First-principles data

Calculations on the reaction [C2H3O2]* + Ru(EtCp)(NC4H4) → EtCp* + [C2H3O2]Ru(NC4H4) (Ru(EtCp)(NC4H4) = (ethylcyclopentadienyl)(pyrrolyl)ruthenium) at a full inhibitor layer of acetic acid (bound by AcOH + OH* → C2H3O2* + H2O; 0.7 per nm²) on model SiOCH: methylated a-SiO2, 2.8 Si-CH3 nm⁻², 1.4 OH nm⁻² (1.45 nm² cell) with optB88-vdW//r2SCAN+rVV10 (remark: not checked against measurements; a higher saddle may lie on the way; from a constrained structure, not a true saddle; one patch of a glass that a learned potential made; the constraint may raise the top; the slab may have a lower form) yield a transition-state energy relative to the separated reactants of 2.80 eV and an activation barrier from the adsorbed state of 3.66 eV.